DFT results

interstitial hydrogen near the interface between amorphous Al$_{2}$O$_{3}$ and monolayer WSe$_{2}$, at a depth of 0.4 Å inside the single-layer WSe$_{2}$ measured from interface 2, with 1 O bond(s) in the +1 charge state and 2 Al bond(s) in the -1 charge state by HSE06+D3(BJ) (remark: one site in one model; a metastable level; its depth differs with its charge; this method missed its lab check; includes rebonding) → vertical charge transition level (0 → -1, at the charge-0 geometry) above the valence band edge of monolayer WSe$_{2}$ 1.43 eV, Franck-Condon relaxation energy in charge state -1 after the vertical transition from 0 1.38 eV, 1D configuration coordinate offset ΔQ, charge states 0/-1 7.0 amu^½ Å